Computed values

gas-phase oxidative addition Cu(hfac) + HCl → CuH(hfac)Cl, hfac: hexafluoroacetylacetonate by PBE0-D3(BJ) on a saddle from the learned potential OrbMol-v2 (remark: not checked against measurements; DFT didn't confirm this saddle) -> E(TS) − E(separated reactants), triplet path 230.6 kJ/mol
the gas-phase oxidative addition RhCl(CO) + Cl2 → RhCl3(CO) by PBE0-D3(BJ) on a saddle from the learned potential OrbMol-v2 (remark: not checked against measurements; DFT didn't confirm this saddle) -> E(TS) − E(separated reactants), triplet path 18.9 kJ/mol
gas-phase reaction Ru(C2H5)Cp(CO)2 + HOSiH2OSiH2OH → Ru(OSiH2OSiH2OH)Cp(CO)2 + C2H6, path: proton relay through the neighboring OH; second reactant: a molecular model of a pair of neighbouring silanols; surface modeled: silica by r²SCAN-D4 on a saddle from the learned potential OrbMol-v2 (remark: not checked against measurements; DFT didn't confirm this saddle; the direct proton transfer may be lower) -> electronic energy of the transition state for step 2 of 2 on the singlet pathway relative to the separated reactants 139.9 kJ/mol
the gas-phase ligand exchange Ta(CH3)3Br2 + Al(CH3)3 → Ta(CH3)4Br + Al(CH3)2Br by PBE0-D3(BJ) on a saddle from the learned potential OrbMol-v2 (remark: not checked against measurements; DFT didn't confirm this saddle) -> E_el(TS) − ΣE_el(isolated reactants) for the singlet path -32.6 kJ/mol
protonolysis reaction RhF6 + (CH3)2NNH2 → Rh(CH3N(CH3)NH)F5 + HF in the gas phase by ωB97M-V on a saddle from the learned potential OrbMol-v2 (remark: not checked against measurements; DFT didn't confirm this saddle) -> transition-state electronic energy relative to the separated reactants (quartet path) -227.0 kJ/mol
the gas-phase oxidative addition NbHCp2 + H2O → NbH2Cp2(OH) by PW6B95-D3(BJ) on a saddle from the learned potential OrbMol-v2 (remark: not checked against measurements; DFT didn't confirm this saddle) -> E(TS) − E(separated reactants), triplet path 228.8 kJ/mol
bimolecular oxidative-addition reaction between MoBr4(g) and CH4(g) producing MoH(CH3)Br4(g) by r²SCAN-D4 on a saddle from the learned potential OrbMol-v2 (remark: not checked against measurements; DFT didn't confirm this saddle) -> E(TS) − E(separated reactants), triplet path 314.1 kJ/mol
the gas-phase abstraction Ru(C2H5)Cp(CO)2 + Cl → Ru(CH3CH)Cp(CO)2 + HCl by ωB97M-V on a saddle from the learned potential OrbMol-v2 (remark: not checked against measurements; DFT didn't confirm this saddle) -> saddle-point electronic energy relative to the reactant asymptote on the doublet potential energy surface -55.5 kJ/mol
abstraction reaction In(CH3)3 + Br → In(CH2)(CH3)2 + HBr in the gas phase by r²SCAN-D4 on a saddle from the learned potential OrbMol-v2 (remark: not checked against measurements; DFT didn't confirm this saddle) -> saddle-point electronic energy relative to the reactant asymptote on the doublet potential energy surface -11.8 kJ/mol
bimolecular oxidative-addition reaction between Mo(CH2CHCHCH2)2(g) and HCl(g) producing MoH(CH2CHCHCH2)2Cl(g) by PW6B95-D3(BJ) on a saddle from the learned potential OrbMol-v2 (remark: not checked against measurements; DFT didn't confirm this saddle) -> E(TS) − E(separated reactants), triplet path 0.3 kJ/mol
the gas-phase protolysis RhHCl2 + H2 → RhH2Cl + HCl by PBE0-D3(BJ) on a saddle from the learned potential OrbMol-v2 (remark: not checked against measurements; DFT didn't confirm this saddle) -> E(TS) − E(separated reactants), triplet path 55.9 kJ/mol
the gas-phase oxidative addition CoCl2 + HI → CoHCl2I by PW6B95-D3(BJ) on a saddle from the learned potential OrbMol-v2 (remark: not checked against measurements; DFT didn't confirm this saddle) -> transition-state electronic energy relative to the separated reactants (quartet path) 166.1 kJ/mol